At the r2SCAN with independent particles and HSE06's gap, at long wavelengths level, olivine-type Ca2SiSe4 (gap: HSE06, wavelength: 589, thickness: 500) shows a n(0) (IPA) of 2.19 and a Δn(ω→0) in the IPA of 0.050.